{"formula": "MoCl5 adsorbed on Mo(321) precovered with 7.2 CO per nm²", "case": "1.11 nm² cell", "xc": "rev-vdW-DF2", "remark": "this method missed its lab check on clean surfaces; the layer rearranges into a higher form than its reference, and a lower one may exist; it may split as it lands; an adsorbed state may be short-lived", "ΔΔE_ads vs. clean surface (positive = weaker binding) [eV]": 2.60}